DFT results

Formula, Symmetry, System, Functional, Remark, Binding energy Eb for (Ca_Hf–Y_Hf)⁻¹ from Ca_Hf⁰ + Y_Hf⁻¹ (positive if bound) [eV]
monoclinic HfO₂, "P2₁/c, monoclinic", complex of an yttrium-for-hafnium substitution and a calcium-for-hafnium substitution, PBE0, the host may rearrange around Ca_Hf–Y_Hf(-1); the host may rearrange around Ca_Hf(0), 0.49